DFT results

Q: What does r2SCAN give for CoNi2Si6 [P-3m1]?
A: The E_form is -0.41 eV atom⁻¹.

Q: What does PBEsol give for MoReS₂Se₂ [P3m1] (remark: doubtful: it includes the strain energy of another functional's geometry)?
A: The E_form is -0.55 eV atom⁻¹.

Task: estimate the rSCAN result for ScInAlN₃ [I4mm] (remark: doubtful: it includes the strain energy of another functional's geometry).
Answer: E_form -1.06 eV atom⁻¹

Q: What does r2SCAN+D3(BJ) give for SbGaPAs [R3m] (remark: doubtful: it includes the strain energy of another functional's geometry)?
A: The E_form is 0.04 eV atom⁻¹.

Task: estimate the optB88-vdW result for In₃Al₂BN₆ [Cm] (remark: doubtful: it includes the strain energy of another functional's geometry).
Answer: E_form -0.47 eV atom⁻¹

Task: estimate the LDA result for ordered PtGe₀.₁₂₅Si₀.₈₇₅ [Pm] (remark: doubtful: it includes the strain energy of another functional's geometry).
Answer: E_form -0.67 eV atom⁻¹

Q: What does PBEsol give for CoCu [P4/nmm]?
A: The E_form is 0.09 eV atom⁻¹.

Task: estimate the LDA result for NaGeI₃ [P2₁/m] (remark: doubtful: it includes the strain energy of another functional's geometry).
Answer: E_form -0.88 eV atom⁻¹

Q: What does PBEsol give for MnFeIrNi₅ [Pmm2]?
A: The E_form is -0.07 eV atom⁻¹.

Task: estimate the LAK result for ordered Ga₀.₅In₁.₅O₃ [Cm] (remark: doubtful: it includes the strain energy of another functional's geometry).
Answer: E_form -1.94 eV atom⁻¹

Task: estimate the PET-OMAD-S (machine-learned potential) result for SnSe [Pm-3m].
Answer: E_form -0.23 eV atom⁻¹
Experiment gives SnSe (Pnma) a formation enthalpy of -88.7 kJ/mol (298.15 K).

Q: What does PBEsol give for Zn3SiSe [P3m1]?
A: The E_form is 0.04 eV atom⁻¹.